crystal	case	theory	remark	¹⁷O quadrupolar coupling constant C_Q [MHz]
InGaZnO$_4$ quenched into the amorphous state at 3 K ps⁻¹	O atom (bonded to 2 In and 1 Zn; 3.84 Å from the defect) at an O vacancy (charge +2; the missing O was bonded to 2 In and 1 Zn; nearest metals In at 2.2 Å, Zn at 2.5 Å, Ga at 2.9 Å, In at 3.4 Å and Zn at 3.5 Å)	LAK on r²SCAN geometries	such values missed their lab check; a learned potential made the glass	5.06